DFT results

compound & symmetry & theory & result \\
\hline
hexagonal zirconium cobalt silicide ZrCo$_{6}$Si$_{4}$ & P$\bar{6}$m2, No. 187 & r2SCAN & maximum integrated spin magnetization within an atomic sphere 0.78 Bohr magnetons \\
monoclinic U$_{3}$O$_{7}$S & Pm, No. 6 & r2SCAN+U & maximum integrated spin magnetization within an atomic sphere 0.90 Bohr magnetons \\
La5Re2O12 & C2/m & r2SCAN & maximum integrated spin magnetization within an atomic sphere 0.53 Bohr magnetons \\
orthorhombic Cr$_{2}$Pd$_{6}$Cu intermetallic & Fmmm, No. 69 & r2SCAN & maximum integrated spin magnetization within an atomic sphere 3.13 Bohr magnetons \\
hexagonal yttrium manganese cobalt boride YMnCo$_{3}$B & P6/mmm, No. 191 & r2SCAN & maximum integrated spin magnetization within an atomic sphere 3.42 Bohr magnetons; energy difference E$_{non}$-AM − E$_{AM}$ between the most stable non-altermagnetic and altermagnetic orders -73 meV per magnetic atom \\
cubic TiMnNiGa intermetallic & F$\bar{4}$3m, No. 216 & r2SCAN & maximum integrated spin magnetization within an atomic sphere 3.17 Bohr magnetons \\
orthorhombic thallium manganese aluminum fluoride TlMnAlF$_{6}$ & Imma, No. 74 & r2SCAN+U & maximum integrated spin magnetization within an atomic sphere 4.24 Bohr magnetons; mean spin splitting ⟨ΔE$_{s}$⟩ of the filled bands (topmost 1 eV) 0.004 eV; mean spin splitting ⟨ΔE$_{s}$⟩ of the empty bands (lowest 1 eV) 0.015 eV; energy difference E$_{non}$-AM − E$_{AM}$ between the most stable non-altermagnetic and altermagnetic orders 0.0 meV per magnetic atom \\
melilite-type Ba$_{2}$CuGe$_{2}$O$_{7}$ & - & r2SCAN & maximum integrated spin magnetization within an atomic sphere 0.68 Bohr magnetons; mean spin splitting ⟨ΔE$_{s}$⟩ of the filled bands (topmost 1 eV) 0.005 eV; mean spin splitting ⟨ΔE$_{s}$⟩ of the empty bands (lowest 1 eV) 0.00 eV; energy difference E$_{non}$-AM − E$_{AM}$ between the most stable non-altermagnetic and altermagnetic orders 0.0 meV per magnetic atom \\
orthorhombic La$_{12}$GeSi$_{5}$ & Immm, No. 71 & r2SCAN & maximum integrated spin magnetization within an atomic sphere 0.15 Bohr magnetons \\
Pu2Ni2Sn & P4/mbm & r2SCAN & maximum integrated spin magnetization within an atomic sphere 4.63 Bohr magnetons; energy difference E$_{non}$-AM − E$_{AM}$ between the most stable non-altermagnetic and altermagnetic orders -33 meV per magnetic atom \\
orthorhombic copper platinum oxide CuPtO$_{2}$ & Pmna, No. 53 & r2SCAN+U & maximum integrated spin magnetization within an atomic sphere 0.64 Bohr magnetons; energy difference E$_{non}$-AM − E$_{AM}$ between the most stable non-altermagnetic and altermagnetic orders -5.3 meV per magnetic atom \\
orthorhombic CrRu$_{5}$ intermetallic & Amm2, No. 38 & r2SCAN & maximum integrated spin magnetization within an atomic sphere 2.23 Bohr magnetons \\